First-principles data

formula & symmetry & case & method & remark & result & experiment \\
\hline
HfZr₃Co₄Fe₄In₄ & P-43m & - & mBEEF & doubtful: the gap is so narrow that the bands may be inverted & harmonic average of the effective mass of holes over crystal directions 0.223 m_e & - \\
C₅FeO₅ & C2/c & at 6 GPa & HSE06+D3 & doubtful: two programs disagree under rVV10 & electron effective mass 2.90 m_e & - \\
oxammite (C₂H₁₀N₂O₅) & - & biaxially strained by +1.6% in the (100) plane & optB86b-vdW & - & computed energy gap 3.42 eV & - \\
PtS & P42/m & +0.75% shear strain between [100] and [001] & PBEsol & doubtful: the gap is so narrow that the bands may be inverted & electron effective mass 0.78 m_e & - \\
RbPtO₆I & P312 & at the lattice parameters of KPtO₆I & r2SCAN & - & second-order elastic constant C33 74.88 GPa; second-order elastic constant C44 26.62 GPa; polycrystalline Poisson's ratio ν (Hill average) 0.321; polycrystalline longitudinal elastic wave velocity v_l 4.568 km/s; shear sound speed (polycrystalline) 2.344 km/s; Debye temperature (elastic) 313.2 K & - \\
CaCu & P63/mmc & - & r2SCAN & doubtful & electronic DOS in a window of about ±0.2 eV centered on the Fermi energy 0.511 states/eV per atom & - \\
Ta₃Ru₃Pd₂ & Pmmm & biaxially strained by -2.25% in the (100) plane, cell otherwise fixed & r2SCAN & - & computed energy gap 0.00 eV & - \\
Sr₂BiNbO₆ & C2/m & at the lattice parameters of Ba₂BiNbO₆ & HSE06 & - & computed energy gap 3.15 eV & - \\
CI₄ & I-42m & - & r2SCAN+D3(BJ) & - & median optical transition energy 5.816 eV & - \\
C14H4S12 & P21 & - & DD-r2SCANH & - & computed minimum direct energy gap 3.026 eV & - \\
Ag & Fm-3m & - & PBEsol & - & electronic DOS in a window of about ±0.2 eV centered on the Fermi energy 0.262 states/eV per atom; average electron speed at the Fermi level 14.18 10⁵ m/s; Hill-averaged shear modulus G_H 35.18 GPa; isotropic Young's modulus in the Voigt–Reuss–Hill (VRH) scheme 96.07 GPa; polycrystalline Poisson's ratio ν (Hill average) 0.366; polycrystalline longitudinal elastic wave velocity v_l 3.929 km/s & shear modulus 29 GPa (fcc), Young's modulus 75.8 GPa (298 K), Poisson's ratio 0.38 (bulk), longitudinal speed of sound 3.6 km/s (isotropic) \\
SnC & R-3m & - & PBEsol+D3(BJ)+SOC & - & computed energy gap 0.00 eV & - \\
NbWSi₂C₄ & P3m1 & - & RPA@r2SCAN & - & formation enthalpy 0.13 eV per atom & - \\
CrSn₂O₆ & P4₂/mnm & -2.4% uniaxial deformation along [110], cell otherwise fixed & v2-sregTM & - & max. atomic spin moment m_s 1.937 μ_B; median optical transition energy 5.019 eV & - \\
TiCuB & P-3m1 & biaxially strained by -3% in the (0001) plane & PBEsol & - & atomic volume 11.0 A^3/atom & - \\
TiNbN & P4/nmm & - & optB86b-vdW & - & electronic DOS in a window of about ±0.2 eV centered on the Fermi energy 0.529 states/eV per atom & - \\